Compound, Space group, Case, Functional, Remark, Result
RbCrTeS, Cm, -, WC, doubtful, m_e* 0.38 m_e
As2 In6 N3 P1, #157, 8 GPa, DFT (r2SCAN), -, lattice constant a 6.510 angstrom; c 6.362 angstrom; crystal density 6.483 g/cm³; nearest-neighbor distance averaged over all atoms 2.239 angstrom; shortest N–neighbor distance in the first coordination shell 2.130 angstrom; distance from nitrogen to the furthest atom in its first coordination sphere 2.237 angstrom
Ag2 Ga2 Pd3 Pt1, #107, -, DFT (PBEsol), -, V/N 14.9 Å³ per atom
YAlSi, P-6m2, -, DFT (PBEsol), doubtful, bulk resistivity at room temperature 24.2 micro-ohm cm